the reaction RhCl₃* + H* → RhCl₂* + HCl* on Al/Rh-terminated RhAl(110) precovered with 11.9 H per nm² (slab area 1.01 × 10⁻¹⁴ cm² per cell) was studied in rev-vdW-DF2 (remark: the layer rearranges into a higher form than its reference, and a lower one may exist), where its Rh-Cl distance in the transition state (breaking bond) equals 4.06 Å, its Cl-H distance in the transition state (forming bond) equals 1.50 Å, its magnitude of the transition state's imaginary frequency (rigid slab) equals 295 cm-1, its net Bader charge on the adsorbate in the transition state equals -1.56 e and its zero-point correction to the forward barrier equals -0.08 eV.